DFT results

With LAK on r2SCAN geometries, we obtain for an In atom (bonded to 5 O at 2.04 to 2.23 Å) in amorphous indium gallium zinc oxide with an atomic ratio of In:Ga:Zn = 3:2:1 (pristine, quenched model 2) (remark: such values missed their lab check, which had only other elements; a learned potential made the glass) a quadrupole coupling constant C_Q of ¹¹⁵In of -191 MHz.